Simulation summary

CuCoS2, (11-20) film, about 12 Å thick (on the ordered crystal's own axes), with Zn for the outermost Co by r2SCAN → calculated band-gap energy 0.00 eV
Na3Fe3Se6HO23 [P1] by r2SCAN → maximum site-projected spin moment 4.029 Bohr magnetons
Sr-Ir-Ga-Sn compound SrIr2GaSn [P4/nmm], neutral iridium-site vacancy (V(Ir)) (4-fold site), 30-atom cell, from the pure elements by HSE06 (remark: doubtful: it includes the strain energy of another functional's geometry) → formation enthalpy 1.11 eV
Nb14WFe [P4/mmm], neutral Nb vacancy (site 2 of 5), 32-atom cell by PBEsol → electronic DOS in a window of about ±0.4 eV centered on the Fermi energy 1.046 states/eV per atom
YRu4P2 [P42/mnm], Os substituting for Ru, 1 in 16 by PBEsol → electronic DOS in a window of about ±0.4 eV centered on the Fermi energy 0.748 states/eV per atom
Pb3SnSe4 (lead tin selenide) [P4/mmm], (110) facet, 12.1 Å film by PBEsol → calculated lowest direct bandgap 0.662 eV
InGaTe2 (indium gallium telluride), zinc substitutional on indium (Zn(In)) in a sheet, 1 in 9 by HSE06 (remark: doubtful) → net spin magnetisation per cell 1 Bohr magnetons
RbGaPH [P3m1], barium substitutional on rubidium (Ba(Rb)), 1 in 9 by r2SCAN → energy of substitution 0.14 eV
Ta-Mo compound TaMo15 [Pm-3m], neutral molybdenum-site vacancy (V(Mo)) (site 1 of 4), 32-atom cell, Ta-rich by r2SCAN+SOC → formation enthalpy 3.57 eV
YOs2Si2 [I4/mmm], neutral Os-on-Si antisite, 25-atom cell, from the pure elements by MACE-MPA-0 (machine-learned potential) → formation enthalpy 2.51 eV
TaWNb2Si4P4 [I4mm] by r2SCAN+SOC → electronic DOS in a window of about ±0.4 eV centered on the Fermi energy 0.216 states/eV per atom
Hf2GaN (hafnium gallium nitride) [P63/mmc], (10-10) facet, 5.5 Å film by r2SCAN → work function Φ 4.24 eV
Pd-Cu-Ga compound Pd5CuGa6 [C2/m], neutral copper-on-palladium antisite (Cu(Pd)) (site 3 of 3), 36-atom cell, from the pure elements by r2SCAN → formation enthalpy 1.06 eV
La-Ru-Ir compound La2RuIr3 [P63/mmc], (10-10) facet, 14.1 Å film by PBEsol → electronic DOS in a window of about ±0.2 eV centered on the Fermi energy 0.865 states/eV per atom
Co-Pt-Ni compound Co3Pt2Ni3 [P-4m2] by MGGAC → electronic DOS in a window of about ±0.4 eV centered on the Fermi energy 0.695 states/eV per atom, spin polarization around the Fermi energy -60.98 %, maximum site-projected spin moment 2.137 Bohr magnetons
Pd-Ag compound Pd8Ag [I4/mmm] by PBEsol → electronic DOS in a window of about ±0.2 eV centered on the Fermi energy 1.795 states/eV per atom